DFT results

| crystal | space group | case | method | remark | result |
|---|---|---|---|---|---|
| Pb2PdCl6 | P21/c | - | CAM-B3LYP | - | computed width of the largest electronic gap close to EF 5.973 eV; computed electronic gap between occupied and empty levels 5.973 eV |
| TeS | P1 | Se_S defect (site 3 of 3), 1 in 12 | HSE06 hybrid DFT | - | computed width of the largest electronic gap close to EF 1.177 eV; computed electronic gap between occupied and empty levels 1.177 eV |
| KBrF6 | R-3m | Rb substituting for K, 1 in 8 | DD-RSH-CAM | - | computed width of the largest electronic gap close to EF 8.050 eV; computed electronic gap between occupied and empty levels 8.050 eV |
| K2TeI4 | I4/mmm | Br substituting for I, 1 in 16 | TASK | - | computed width of the largest electronic gap close to EF 2.259 eV; computed electronic gap between occupied and empty levels 2.259 eV |
| Ti2Cl3I3 | P-62m | Te substituting for I, 1 in 9 | optB86b-vdW | - | computed width of the largest electronic gap close to EF 0.316 eV; computed electronic gap between occupied and empty levels 0.000 eV |
| LaBi2O4I | P4/mmm | Pb substituting for Bi, 1 in 8 | DFT-LDA | - | computed width of the largest electronic gap close to EF 1.211 eV; computed electronic gap between occupied and empty levels 0.000 eV |
| LiTl2GaF6 | P-3m1 | neutral Ga_Tl defect, 30-atom cell | HSE06 hybrid DFT | - | computed width of the largest electronic gap close to EF 4.970 eV; computed electronic gap between occupied and empty levels 4.970 eV |
| Al7As5Sb2 | I-4m2 | - | r2SCAN0 | - | computed width of the largest electronic gap close to EF 2.455 eV; computed electronic gap between occupied and empty levels 2.455 eV |
| In3Ga3AlAs7 | Cm | Fe_Ga defect (site 2 of 3), 1 in 9 | HSE06 hybrid DFT | - | computed width of the largest electronic gap close to EF 0.927 eV; computed electronic gap between occupied and empty levels 0.927 eV; net μ_spin per cell 5 μB; highest spin magnetic moment among all atomic sites 3.750 μB |
| In6NAs5 | P3m1 | neutral In_As defect (site 5 of 5), 36-atom cell | B3PW91 | doubtful | computed width of the largest electronic gap close to EF 0.277 eV; computed electronic gap between occupied and empty levels 0.277 eV |
| ScIn2N3 | Immm | - | DFT-LDA | - | computed width of the largest electronic gap close to EF 0.800 eV; computed electronic gap between occupied and empty levels 0.800 eV |
| ordered Hf0.25Zr0.75O2 | Cm | neutral V_Zr defect (site 3 of 3), 36-atom cell | HISS | doubtful | computed width of the largest electronic gap close to EF 2.555 eV |